Within HSE06 on r2SCAN geometries, an O atom (bonded to 2 In, 1 Ga and 1 Zn; 3.06 Å from the defect) at interstitial H (charge +1; as a hydroxyl; nearest metals Zn at 2.4 Å, In at 2.6 Å, In at 2.7 Å, In at 2.8 Å and In at 2.8 Å) in amorphous InGaZnO4 (cooled at 3 K/ps) (remark: such values missed their lab check; a learned potential made the glass) is found to have a ¹⁷O C_Q of -2.83 MHz.